Computed values

compound	symmetry	method	calculated energy band gap [eV]
SnCdTl₂Te₄	I4̄2m	hybrid DFT (HSE06)	1.0
OsSi₇	R3̄	hybrid DFT (HSE06)	0.3